Q: What does DFT (PBEsol) give for a (110) slab of TiRuRhZn [F-43m] (film thickness 4.3 Å)?
A: The surface energy γ is 2.26 J/m2.

Task: estimate the hybrid DFT (HSE06) result for the (010) surface of Zr2ZnSi [Amm2] (3.8 Å film).
Answer: computed band-gap energy 0.00 eV

Q: What does DFT (PBEsol) give for Bi on the Ge site (5-fold site) in Y2TaPt4Ge3 [C222] (1 out of 9)?
A: The substitution energy is 1.68 eV.

Task: estimate the hybrid DFT (HSE06) result for ZnCd5S2SeTe3 [Cm].
Answer: mean separation ⟨d⟩ between cadmium and its 4 closest neighbors 2.704 Å and mean separation ⟨d⟩ between zinc and its 4 closest neighbors 2.608 Å

Task: estimate the MS0 result for In on the Ga site in CaZn3Ga [I4mm] (1 out of 5).
Answer: density of states within about 0.4 eV of the Fermi energy 0.383 states/eV per atom

Q: What does SevenNet-l3i5 (machine-learned potential) give for Ni2Pt2Ag5 [Immm]?
A: The Hill shear modulus is 30.46 GPa, the aggregate Young's modulus Y (VRH) is 84.39 GPa, the largest normal-mode wavenumber at the simulation cell's Brillouin-zone center is 179.3 cm⁻¹, the energy of mixing ΔE_mix (reference states: Ni4Ag5 and Pt4Ag5, both in space group I4/mmm) is -37.12 meV atom⁻¹, the νH is 0.385 and the speed of sound (longitudinal, polycrystalline) is 3.680 km s⁻¹.

Q: What does DFT (r2SCAN) give for a neutral Pt-on-Ir antisite defect in IrPt7 [Fm-3m] (32-atom simulation cell, Ir-rich chemical potentials) (remark: doubtful)?
A: The formation energy is -0.56 eV.

Q: What does DFT (r2SCAN) give for a neutral Pt vacancy in Zr2PtGa2 [P4/mbm] (30-atom cell, from the pure elements)?
A: The formation energy is 4.07 eV.

Task: estimate the r²SCAN+rVV10 result for Zn substituting for Ge in Fe13Ge3 [Pm-3m] (1 in 6).
Answer: density of states within about 0.4 eV of the Fermi energy 0.610 states/eV per atom, spin polarisation of the electronic states near the Fermi level -42.74 %, total magnetization of the cell 66.54 μ_B and largest on-site spin moment 2.843 μ_B

Task: estimate the GW (G₀W₀@PBE) result for a 2D sheet of ZrSn2S6 [P-31m] (1 monolayer).
Answer: computed band-gap energy 2.41 eV

Q: What does rVV10 give for BiGaSnTe [R3m]?
A: The density of states within about 0.2 eV of the Fermi energy is 0.164 states/eV per atom, the mean carrier speed at the Fermi energy is 4.335 10⁵ m/s, the Hill shear modulus is 10.37 GPa, the aggregate Young's modulus Y (VRH) is 27.42 GPa, the elastic stiffness constant C11 is 44.87 GPa and the elastic stiffness constant C12 is 18.62 GPa.

Q: What does DFT (r2SCAN) give for InAlNSb [P3m1]?
A: The ΔEf is -0.11 eV per atom.

Q: What does DFT (r2SCAN) give for a (110) slab of ScRuNiZn [F-43m] (film thickness 4.3 Å)?
A: The mean nearest-neighbor separation is 2.485 Å, the extent of the slab's atomic coordinates along the surface normal is 2.877 Å and the minimum distance between any two atoms is 2.463 Å.

Q: What does r²SCAN+rVV10+SOC give for a (010) slab of ScIn2N3 [Immm] (film thickness 4.6 Å)?
A: The ionization potential (IP) is 4.29 eV.

Task: estimate the DFT (r2SCAN) result for a (100) slab of ZrPd7As2 [I4/mmm] (film thickness 4.0 Å).
Answer: work function φ 4.60 eV

Task: estimate the DFT (LDA) result for a (11-20)-cut slab of Sc2AsSe (~10 Å slab cut parallel to the {110} planes of the cubic parent structure).
Answer: density of states within about 0.2 eV of the Fermi energy 0.490 states/eV per atom

Q: What does hybrid DFT (HSE06) give for Pb5SSe4 [P-1]?
A: The computed band-gap energy is 0.82 eV.

Q: What does DFT (r2SCAN) give for SrCuPtGe2 [I-4m2]?
A: The density of states within about 0.4 eV of the Fermi energy is 0.439 states/eV per atom.

Task: estimate the PET-OMAD-S (machine-learned potential) result for a neutral Pt vacancy (site 2 of 3) in Pt5Al [P4/mmm] (54-atom simulation cell, Al-rich chemical potentials).
Answer: formation energy 1.12 eV

Q: What does WC give for a (110) slab of Ti2Mo2Ru [I4/mmm] (film thickness 4.4 Å)?
A: The work function φ is 4.08 eV.

Task: estimate the BEEF-vdW result for a 2D sheet of Sn2Se3Te [Pmn2_1] (1 monolayer).
Answer: cleavage energy 0.19 J/m2

Task: estimate the r²SCAN+rVV10 result for Mo on the Ti site in NiAs-type titanium(II) selenide (1 out of 18).
Answer: substitution energy 2.26 eV

Q: What does DFT (r2SCAN) give for a (101) slab of PdNi4 [I4/mmm] (film thickness 10.1 Å)?
A: The magnetic moment is 0.72 μB per atom.

Task: estimate the r²SCAN+D3(BJ) result for a neutral S vacancy (site 2 of 3) in NbWS3Te [Pm] (relative to the pure elements, supercell of 36 atoms).
Answer: formation energy 3.30 eV